{"compound": "F6HfV", "space_group": "Fm-3m", "method": "hybrid DFT (HSE06)", "calculated electronic band gap [eV]": 3.9}
{"compound": "Ge2PbPt2", "space_group": "P63/mmc", "method": "DFT (PBEsol)", "calculated electronic band gap [eV]": 0.0}
{"compound": "Sc2NiC4", "space_group": "Ibam", "method": "DFT (r2SCAN)", "calculated electronic band gap [eV]": 0.0}
{"compound": "Mg6S3Se2Te", "space_group": "R3m", "method": "DFT (r2SCAN)", "calculated electronic band gap [eV]": 2.0}